DFT results

- SrPdAl3, (100) film, about 13 Å thick, with Sn for the outermost Al: HSE06 workfunction 3.94 eV
- Ba2Cu4Zn5 (C2/m, #12), (001) slab, film 12.4 angstroms in thickness: BLYP workfunction 1.92 eV